First-principles data

| Compound | Symmetry | System | Functional | DOS within ~0.4 eV of E_F [states/eV per atom] |
|---|---|---|---|---|
| NbPtS4 | P-3m1 | - | LDA | 0.323 |
| LaIr2Al3 | Cmcm | neutral Ir_Al (5-fold site), 24-atom supercell | HSE06 | 0.395 |
| PtCoO2 delafossite | - | P_O, 1 out of 14 | PBEsol | 0.583 |
| La2Cu3PtGe4 | P-4m2 | - | HSE06 | 0.332 |